Zirconium substituting for indium neighboring a fluorine interstitial in cubic In2O3 (charge +1, spin 1/2, on the In site with 6 O at a mean 2.19 Å, about C1 symmetry, nucleus: In with 6 O at 2.11 to 2.33 Å, 2.33 Å from the atom with the most spin) was studied in DD-PBE0 on HSE06 geometries (remark: a lower, rearranged state exists), where its ¹¹⁵In nuclear quadrupole coupling constant equals 141 MHz and its Voronoi spin population of the atom equals -0.003 electrons.